DFT results

Crystal	Symmetry	System	Theory	Remark	Result	expt.
BaSi6N8O	No. 44	(001)-plane biaxial strain: -1.2%	PBEsol	-	energy relative to the unstrained structure 4.514 meV atom⁻¹; direction-averaged in-plane stress σ_ip (positive for tension) -5.101 GPa	-
Li2Ga2STe3	No. 5	-	HSE06	doubtful	m_e* 0.28 m_0	-
SrTiO3	No. 148	-	r2SCAN	-	total (electronic + ionic) dielectric constant 17	SrTiO3 (cubic, Pm-3m): static permittivity 310
Rb2MoOBr5	I4mm	-	HSE06	-	mass density 3.764 g/cm³; average distance from each atom to its closest neighbor 2.638 angstrom; a 7.612 angstrom; c-axis lattice parameter 10.39 angstrom; avg. NN distance at the Rb site (12 neighbors) 3.776 angstrom	-
Al4N2PAs	No. 6	-	PET-OMAD-S (machine-learned potential)	-	average volume per atom 15 A^3/atom	-
BaMn2Sb2	I4/mmm	-	MACE-MPA-0 (machine-learned potential)	not the ground state	average volume per atom 26 A^3/atom	-
MgYLu2O	No. 123	-	PBEsol	-	lowest zone-center optical phonon frequency (negative if imaginary) 95.96 1/cm; e-ph resistivity at room temperature (I ∥ ab) 30.04 μΩ cm; c-axis resistivity due to electron-phonon scattering at room temperature 30.11 μΩ cm; electron-phonon coupling strength λ 0.268; electron mean free path λ (300 K) 7.583 nm	-
ZrTiAg	No. 123	-	r2SCAN	-	bulk resistivity at room temperature 35 μΩ cm	-
ScMoC2	No. 194	-	r2SCAN+SOC	-	E_f -0.5 eV atom⁻¹	-
HfMgAl2	No. 123	-	PET-OMat-S (machine-learned potential)	-	lowest zone-center optical phonon frequency (negative if imaginary) 186.5 1/cm	-
Ti4Zr	I4/m	-	HISS	-	lowest zone-center optical phonon frequency (negative if imaginary) 112.6 1/cm	-
Hf2Ru	No. 164	-	r2SCAN	-	average volume per atom 18 A^3/atom	-